{"formula": "Si(001)/SiO2 interface, model 2", "case": "Si dangling bond (backed by three Si, a model of the Pb1 centre) near the interface, 1.1 Å from interface 2 on the Si side", "xc": "HSE", "remark": "one site in one model; this method failed its lab check", "vertical (Franck–Condon) transition level from charge state +1 to 0, above EV of Si [eV]": 0.30, "relaxation energy after the vertical transition from charge +1 to 0 [eV]": 0.25, "vertical (Franck–Condon) transition level from charge state 0 to +1, above EV of Si [eV]": -0.18, "relaxation energy after the vertical transition from charge 0 to +1 [eV]": 0.23, "mass-weighted displacement ΔQ between charge states +1 and 0 [amu^½ Å]": 2.2}